DFT results

At the PBEsol level, the band of the O-H stretch of OH bonded to Hf (one mode per cell) at the reacting site after the step Hf-O-H* + GaMe3 → Hf-O-GaMe2* + CH4 (earlier: HfCl4 binds at O-H and loses Cl as HCl, then H2O replaces the grafted group's Cl with OH, releasing HCl (three times)) on (101) surface of α-cristobalite SiO<sub>2</sub> with 4.9 Q³ silanols/nm² (computational cell 1.6 nm² in area) (remark: such values missed their lab check in r2SCAN+rVV10; the product may have lower forms) shows a harmonic wavenumber of 3750 cm-1.